A-La$_{2}$O$_{3}$, substitutional vanadium on the La site, charge 0, spin 1, about C3v symmetry, nucleus: La with 7 O at 2.34 to 2.73 Å, 3.39 Å from the atom with the most spin, mean of 3 alike
functional: HSE06
net spin on the atom (in its Voronoi cell): 0.002 electrons
net f spin on the atom (in its PAW sphere): 0.001 electrons

the gas-phase abstraction W((CH3)3CN)2(N(CH3)2)2 + OH → W((CH3)3CN)2(CH3NCH2)(N(CH3)2) + H2O
functional: ωB97X-D3(BJ)
Hirshfeld charge on the W in the first product: 0.65 e
O-H distance (new bond in the second product): 0.96 Å
O-H Mayer bond order (new bond in the second product): 1.00
Hirshfeld charge on the O in the second product: -0.33 e

unmodified NiAl (110) surface, ordered monolayer of the phosphonic acid C6H2F5O3P (R-PO(OH)2 → RPO3H* + ½ H2, R = pentafluorophenyl), 2.89 molecules/nm², 1 per cell
functional: BEEF-vdW on rev-vdW-DF2 geometries
remark: not checked against measurements
reaction energy per molecule (from the uncoated surface and the gas, negative if favourable): -2.31 eV
work function of the uncoated surface: 4.91 eV

α-cristobalite SiO$_{2}$(101) with a single-silanol density of 4.9 nm⁻², loss peak (mostly the O-H stretch of weakly hydrogen-bonded OH bonded to Si; the higher in wavenumber of 2 such) in the infrared difference spectrum (after less before, reacting groups only, field normal to the surface, 20 cm-1 line width) of the step O-HfCl3* + Me2NNH2 → O-HfCl2(NHNMe2)* + HCl (earlier: HfCl4 binds at O-H and loses Cl as HCl), cell covering 1.6 square nanometres
functional: r2SCAN+rVV10
remark: not checked against measurements; the product may have lower forms
infrared intensity lost (per cell, as that of one line of the same height): 75 km/mol

hydroxylated monoclinic ZrO2(001), with 7.5 bridging OH per nm², after adsorbing 0.9 HF per nm², 1.07 nm² cell
functional: rev-vdW-DF2//r2SCAN+rVV10
shift of the vacuum level from the unmodified surface (against the potential deep in the slab): 0.05 eV

a-In–Ga–Zn–O with cation ratio In:Ga:Zn = 4:1:1, O atom (neighbours Ga at 1.88 Å (which has 4 O), In at 2.20 Å (5 O), In at 2.22 Å (6 O), In at 2.32 Å (6 O)), non-defective cell, melt-quench realization 7, spectrum broadened by 1 eV, photon energies calibrated using the experimental ZnO peak
functional: LAK with a full core hole on r2SCAN geometries
remark: such values missed their lab check; a learned potential made the glass
onset of the O K-edge absorption (where the cross-section reaches 0.25 Mb): 532.39 eV
centroid of the O K-edge absorption (over 528 to 548 eV): 538.21 eV
peak energy of the O K-edge absorption (1st of 3 peaks): 534.0 eV
peak energy of the O K-edge absorption (2nd of 3 peaks): 536.0 eV
peak energy of the O K-edge absorption (3rd of 3 peaks): 540.5 eV

Rh(111) carrying one adatom, reaction Rh(acac)2* + Hacac(g) → Rh(acac)3* + 0.5 H2(g) at the added Rh atom (originally bonded to 3 Rh), simulation cell with a 1.55 nm² cross-section parallel to the surface
functional: r2SCAN+rVV10
remark: not checked against measurements; a state may be metastable; crowded by its periodic images; its electronic state is in doubt; r2SCAN+rVV10's magnetism here may be an artefact
reaction energy of the ligand's uptake: -0.97 eV

surface reaction CH$_{3}$CH$_{2}$I_ads → CH$_{3}$CHI_ads + H_ads on Mo(110) with 10.7 × 10¹⁴ cm⁻² of preadsorbed CO, 1.12 nm² of surface per periodic cell
functional: harmonic transition-state theory on optB88-vdW//rev-vdW-DF2
remark: the same calculation in rev-vdW-DF2 missed its lab check on clean surfaces' barriers
log10 of the forward rate constant in s⁻¹ (200 °C): -3.7
log10 of the forward rate constant in s⁻¹ (300 °C): -0.9
log10 of the forward rate constant in s⁻¹ (400 °C): 1.0
log10 of the reaction probability per collision from the gas (300 °C, if the layer doesn't block it): -15.4

attack of the HO$_{2}$⁻ anion on the Si-N bond of the silicon nitride model cluster Si(NHSiH$_{3}$)$_{2}$(NH$_{2}$)-NH$_{2}$ in aqueous solution, cleaving it with the O-O bond of the anion preserved, associative pathway, 3 additional explicit waters, etchant concentration 1 mol/L
functional: ωB97M-V/SMD//B3LYP-D4
remark: this method missed its lab check
Gibbs energy of the reactant complex relative to the separated reactants (25 °C): 22.1 kJ/mol
Gibbs energy of the first transition state relative to the separated reactants (Si-O forms, 25 °C): 37.1 kJ/mol
Gibbs energy of the first intermediate relative to the separated reactants (adduct, 25 °C): 23.9 kJ/mol
Gibbs energy of the second transition state relative to the separated reactants (H transfer, 25 °C): 36.6 kJ/mol
Gibbs energy of the second intermediate relative to the separated reactants (adduct, 25 °C): 12.2 kJ/mol
Gibbs energy of the third intermediate relative to the separated reactants (adduct, 25 °C): 18.6 kJ/mol

F⁻-mediated splitting of Ti(OH)$_{2}$F-OTi(OH)$_{3}$ (TiO$_{2}$ model cluster) at its Ti–O bond under aqueous conditions, 3 extra explicit H2O, [etchant] = 1 M, incoming ligand coordinates to the metal first
functional: ωB97M-V/SMD//B3LYP-D4
remark: this method missed its lab check; includes the metal's uptake of water; the metal may hold too few waters; forms with a further bridge, which can be much lower, were left out
Gibbs energy of the reactant complex relative to the separated reactants (25 °C): -3.3 kJ/mol
Gibbs energy of the first transition state relative to the separated reactants (Ti-F forms, 25 °C): 9.5 kJ/mol
Gibbs energy of the second intermediate relative to the separated reactants (with the bond whole and a new group other than water on the metal, 25 °C): -22.0 kJ/mol

F-adsorbed Pd(111) (θ = 22.9 F/nm², initially adsorbate-free surface), reaction HF(g) → F(surface) + 1/2 H2(g), simulation cell with a 0.79 nm² cross-section parallel to the surface
functional: rev-vdW-DF2//r2SCAN+rVV10
remark: r2SCAN+rVV10 missed its lab check; a rebuilt layer, which a real surface needn't reach; r2SCAN+rVV10's magnetism here may be an artefact
mean reaction energy (from zero up to this coverage): 0.85 eV

Ru2Al3 (space group I4/mmm), free-standing 0.36 nm thick (101) film, 6 atomic layers, both faces Al-terminated and cut 0.58 Å above the next Al layer, 300 K, current along [010], by projection on atomic spheres
functional: r2SCAN
remark: partly reconstructed from the ideal cut
share of the ballistic conductance (layer 1 from the top, Al): 3.8 %
share of the ballistic conductance (layer 2 from the top, Al): 4.4 %
share of the ballistic conductance (layer 3 from the top, Ru): 41.9 %

O vacancy near the interface of amorphous Al$_{2}$O$_{3}$ on bixbyite In$_{2}$O$_{3}$(001), at a depth of 0.0 Å in amorphous Al$_{2}$O$_{3}$ from interface 2, with 2 Al and 2 In nearest neighbors
functional: HISS
remark: one site in one model; shallow levels aren't counted; the defect moves or rebonds away from this site; includes a wider rearrangement of the stack; a lower structure may be missing
stable charge with the Fermi level at the VBM of bixbyite In2O3: 2 e
stable charge with the Fermi level at the CBM of bixbyite In2O3: 0.00 e

(0001) surface of GaN with three quarters of the topmost gallium atoms capped by OH and the remainder by H$_{2}$O, etch step *Ga + *OH + HCl(g) + H2O(g) → *Ga-Cl + H2O(g) + H2O(g) (HCl turning OH into H2O, with H2O as the proton's relay), simulation cell with a 1.05 nm² cross-section parallel to the surface
functional: rev-vdW-DF2//r2SCAN+rVV10
remark: not checked against measurements; a barrierless path may exist; the polar slab has an unscreened field; the saddle may be that of another motion; the surface is metastable, as it has a lower form
activation barrier (from an intermediate): 0.61 eV
transition-state energy (relative to the separated reactants): -0.90 eV
reverse barrier (from an intermediate): 0.55 eV

As on Ga's site with added H near the interface of Al2O3 on cation-terminated In0.5Ga0.5As(001), 9.3 Å into the In0.5Ga0.5As from interface 2, the lower cation-terminated (001) face of In0.5Ga0.5As against Al2O3
functional: r2SCAN
remark: one site in one model; shallow levels aren't counted; the passivant doesn't stay bonded at the defect
stable charge across the gap of In0.5Ga0.5As: 1 e

pre-reaction complex of the gas-phase protolysis Zr(NH$_{2}$)$_{2}$F$_{2}$ + NH$_{3}$ → Zr(NH$_{2}$)$_{3}$F + HF, S = 0
functional: ωB97X-D3(BJ)
entropy at 298 K and 1 bar relative to the separated reactants: -139.6 J/(mol K)
total Hirshfeld charge on the first reactant's atoms: -0.25 e

AlN (space group P6$_{3}$mc, no. 186), interstitial Be atom at an edge-type threading dislocation (a-type), Burgers vector 1/3⟨11-20⟩, line along [0001], glide plane (1-100), core structure: 4 ring, one defect per 10.0 Å of line
functional: HSE06 on r2SCAN geometries
remark: not checked against measurements
transition level above the bulk valence band (+1/0, in the bulk): 4.36 eV

m-HfO$_{2}$, N$_{O}$-N$_{O}$ complex, at O sites with 3 Hf neighbors (average 2.08 Å) and 3 Hf neighbors (average 2.08 Å), spin moment 1 μB in the +3 charge state and 2 μB in the +2 charge state, with the +2 charge state in a metastable structure
functional: HSE06
remark: it has rearranged away from the named sites; the host also self-traps holes; such values missed their lab check
emission width at 0 K (hole capture at charge +2): 0.59 eV

Ga monomer on Al(100)
functional: r2SCAN+rVV10
energy change on exchange with a surface atom: 0.343 eV

second transition state in the aqueous cleavage of the Si-O bond of Si(OH)2F-OH by HF2⁻ with NH4⁺, 3 further explicit waters, etchant at 1 mol/L, its parts already together, associative path; at this point: H transfer
functional: B3LYP-D4/C-PCM
Si-O distance (bond to the leaving group): 1.709 Å
magnitude of the imaginary frequency: 555 cm-1

a-C:H network whose H atomic fraction is 36% (represented by C96H54), reaction C-C + HBr → C-Br + H-C of one molecule with one C-C bond, at a 1.58 Å bond chosen as representative, where the C under attack is bound to 2 H and 2 C and the departing C to 1 H and 3 C, the latter's back bonds at 101°, 106° and 113° to the bond
functional: r2SCAN on r2SCAN+rVV10 geometries
remark: barely checked against measurements; the glass is a bond-switching model; probably about 0.2 eV too low, to judge by coupled cluster on molecules; the highest of 2 saddles
transition-state energy (relative to the free gas and the empty glass): 2.85 eV
activation barrier (from the molecule's lowest state beside the bond): 1.69 eV

In$_{2}$O$_{3}$ in the amorphous phase, O atom (bonded to 4 In; 2.92 Å from the defect) at an O vacancy (charge +2; the missing O was bonded to 4 In; nearest metals In at 2.5 Å, In at 2.5 Å, In at 2.5 Å, In at 2.7 Å and In at 3.5 Å)
functional: r2SCAN
remark: such values missed their lab check; a learned potential made the glass
quadrupole coupling C_Q of ¹⁷O: 2.38 MHz
field-gradient asymmetry η: 0.25

NiSi (space group Pnma, no. 62), Cd$_{Si}$ center, rich limits from the elemental reference phases or the onset of spontaneous vacancy formation, neglecting secondary compound phases
functional: r2SCAN
remark: not checked against measurements
solution energy (Ni-rich, Cd from bulk Cd): 0.60 eV
solution energy (Si-rich, Cd from bulk Cd): 1.55 eV

isolated slab of 6 cation layers cleaved from bulk rutile TiO$_{2}$ (P42/mnm) along the (110) plane, 2x1 cell, bare film, Gd-doped at 2 Ti sites with 1 O vacancy, cell area 38 Å², dopants in the 2nd cation layer
functional: PBEsol on r2SCAN+rVV10 geometries
remark: the same calculation in r2SCAN+rVV10 missed its lab check
segregation energy from the film's middle (negative if favorable): -0.234 eV per Gd

monoclinic (P21/c) Hf0.25Zr0.75O2 with Mg on 6.25% of the cation sites and compensating vacancies on 3.12% of the O sites, stress-free, one quasi-random Zr23Hf7Mg2O62 cell
functional: r2SCAN+rVV10
remark: not checked against measurements
energy relative to the polar Pca21 phase: -38.5 meV per formula unit

layer of SiO$_{2}$ on top of Si$_{3}$N$_{4}$, N atom (bonded to 3 Si at 1.71 to 1.75 Å; 2.8 Å from the defect's centre; 6.4 Å into the amorphous Si3N4 from the other interface) at an N vacancy (charge +1; 6.2 Å into the amorphous Si3N4 from the interface) in a stack
functional: HSE06 ΔSCF
remark: atoms' shifts narrowly missed their lab check; one small model of the interface
core-level N 1s binding-energy shift (relative to the mean line inside the amorphous Si3N4 without the defect): 0.55 eV

SiO2 on 4H-SiC(1-100), O atom (bonded to 2 Si at 1.60 to 1.61 Å with an angle of 148°; 4.8 Å from the defect's centre; 2.5 Å into the amorphous SiO2 from the interface) at an O vacancy (charge 0; 5.4 Å into the amorphous SiO2 from the interface) in a stack
functional: PBEsol ΔSCF on HSE06 geometries
remark: atoms' shifts narrowly missed their lab check; one small model of the interface
core-level O 1s binding-energy shift (relative to the mean line inside the amorphous SiO2 without the defect): -0.37 eV
initial-state part of the O 1s shift (relative to the mean line inside the amorphous SiO2 without the defect): -0.23 eV
final-state (screening) part of the O 1s shift (relative to the mean line inside the amorphous SiO2 without the defect): -0.14 eV

the reactant complex of the gas-phase protolysis AlCl3 + CH3C(O)OH → Al(CH3C(O)O)Cl2 + HCl, singlet
functional: PW6B95-D3(BJ)//ωB97X-D3(BJ)
remark: not checked against measurements
enthalpy at 298 K relative to the separated reactants: -147.1 kJ/mol

adsorbed CH3CH(CH3)NCC on Co/Si-terminated CoSi2(110)
functional: rev-vdW-DF2
net Bader charge on the adsorbate: -2.58 e
work function change on adsorption (one adsorbate per 1.21 nm²): -0.47 eV
highest harmonic wavenumber of the adsorbate: 3021 cm-1

polar orthorhombic (Pca21) Hf0.5Zr0.5O2 with Sc on 6.25% of the cation sites and Cl on 3.12% of the anion sites, stress-free, one quasi-random Hf15Zr15Sc2O62Cl2 cell, uniform polarization reversal through the tetragonal structure
functional: PBEsol
remark: not checked against measurements; the tetragonal structure is distorted
switching barrier: 83.0 meV per formula unit
energy of the reversed state relative to the start, with the dopants left in place: 19.8 meV per formula unit
spontaneous polarization (half the charge switched along c): 52.3 μC/cm²

clean Ge(001)-2×1, reaction Ge2H6(g) → Ge2H5* + H* (dissociative adsorption; Ge2H5 goes to the Sn atom and H to the Ge atom) at neighbouring atoms of two dimers in one row (bare Ge and bare Sn), 2.56 nm² cell
functional: HSE06-D3(BJ)//r2SCAN+rVV10
remark: r2SCAN+rVV10 missed its lab check on barriers
activation barrier (from the adsorbed state): 0.75 eV
transition-state energy (relative to the separated reactants): -0.02 eV
reverse barrier: 1.55 eV
overall barrier (largest rise from any state to a later one): 0.75 eV

Bi$_{3}$SbTe$_{6}$ (space group R$\bar{3}$m, no. 166), Li$_{i}$ center, alloy with an ordered atomic arrangement
functional: DD-RSH-CAM + a hydrogenic model with r2SCAN's band mass
remark: a lower state may be missing; spin-orbit coupling matters here, and is left out; this method missed its lab check
transition level above valence band (+1/0): 0.56 eV
transition level below conduction band (+1/0): 0.00 eV